{"compound": "Ce₂AgP₂N", "space_group": "No. 12", "method": "DFT-HSE06", "theoretical band gap [eV]": 0.00}